Simulation summary

Formula; Symmetry; Case; Functional; Remark; Result
Sr3Ga3Ge2TaO14; P321; Sn substituting for Ga, 1 in 6; r2SCAN+rVV10; -; ΔE_sub 2.82 eV
NiCuSbS3(010); P212121, No. 19; 11.1 Å thick film; HSE06; -; E_vac − E_CBM 4.46 eV
Ti2LaKO6; P4/mmm, No. 123; point defect N_O (site 3 of 3), 4.17% N doping; PBEsol; -; "calculated largest gap near EF 1.388 eV; calculated energy of the lowest unoccupied state relative to the highest occupied state 0.055 eV"
WMo2VTe8; Pmm2; neutral Te vacancy (site 3 of 4), 24-atom cell; PBEsol+DMFT; doubtful: the cell, or its vacuum, may be too small for this result; maximum PM-phase persistent d-shell moment 1.295 μ_B
AlCu3Pt; R3m, No. 160; point defect V_Cu (q = 0) (next to 3 Al and 9 Cu), 35-atom simulation cell; r2SCAN; -; DOS within ~0.4 eV of EF 0.387 states/eV per atom
AlZn2PdPt2Ti3(010); Amm2, No. 38; 6.4 Å thick film; HISS; -; calculated Eg 0.00 eV
ScPoBr; Pmmn, No. 59; -; PET-MAD-S 1.6+D3(BJ) (machine-learned potential); -; frequency of the lowest Γ-point optical mode (negative values denote imaginary frequencies) 41.98 cm-1
Al5Fe2Ti(100); I4/mmm, No. 139; 7.8 Å thick film; HSE12s; -; work function Φ 4.39 eV
body-centered cubic Au; -; point defect Cr_Au, 6.25% Cr doping; PBEsol; -; "a-axis length 3.236 Å; avg. dopant–NN distance (8 neighbors) 2.766 Å; relative variation of the volume per atom -0.775 %"
chalcopyrite InCuS2; -; point defect Cr_In, 1 in every 8 substituted; PBEsol; -; "total spin magnetic moment of the cell 2.952 μ_B; maximum site-projected spin moment 2.782 μ_B"
γ2-Al8Mn5; -; point defect Si_Mn (next to 6 Al and 6 Mn), 1 in every 10 substituted; PBEsol; doubtful; ΔE_sub 0.27 eV
Rb2Te5(110); C2/m, No. 12; 6.7 Å thick film; r2SCAN; -; E_vac − E_CBM 2.63 eV
SnAlTi6; P-3m1, No. 164; -; r2SCAN; -; mean atomic volume 17.2 A^3/atom
La4CaTe5; I4/mmm, No. 139; point defect V_La (q = 0) (site 1 of 2), 50-atom simulation cell; PBEsol; -; DOS within ~0.4 eV of EF 0.527 states/eV per atom
Al2Cu2Ca; P4/nmm, No. 129; -; r2SCAN; -; formation enthalpy -0.28 eV per atom
Mo3Ti(010); Cmmm, No. 65; 11.2 Å thick film; BEEF-vdW; -; work function Φ 4.67 eV